First-principles data

tetragonal TaMnIrZn intermetallic [I-4m2, tetragonal] by r2SCAN => plasma frequency ωp 0.61 eV, rms band velocity at the Fermi level 1.81 ×10⁵ m/s, ρ0λ product 253 ×10⁻¹⁶ Ω m², minimum plasma frequency 0.51 eV, max. plasma freq. 0.65 eV, product of bulk resistivity and mean free path (ρ0λ) along the optimal axis 227 ×10⁻¹⁶ Ω m²
Ba2CaSn6 [P-3m1] by r2SCAN => plasma frequency ωp 3.89 eV, rms band velocity at the Fermi level 6.16 ×10⁵ m/s, ρ0λ product 21.1 ×10⁻¹⁶ Ω m², minimum plasma frequency 2.04 eV, max. plasma freq. 4.55 eV, product of bulk resistivity and mean free path (ρ0λ) along the optimal axis 15.8 ×10⁻¹⁶ Ω m²
cubic YCo4Al intermetallic [F-43m, cubic] by r2SCAN => plasma frequency ωp 3.20 eV, rms band velocity at the Fermi level 2.20 ×10⁵ m/s, ρ0λ product 11.7 ×10⁻¹⁶ Ω m², current spin polarization -22 %
La3YAl4 [P4/mmm] by r2SCAN => plasma frequency ωp 2.98 eV, rms band velocity at the Fermi level 5.61 ×10⁵ m/s, ρ0λ product 34.3 ×10⁻¹⁶ Ω m², minimum plasma frequency 2.35 eV, max. plasma freq. 3.26 eV, product of bulk resistivity and mean free path (ρ0λ) along the optimal axis 28.9 ×10⁻¹⁶ Ω m²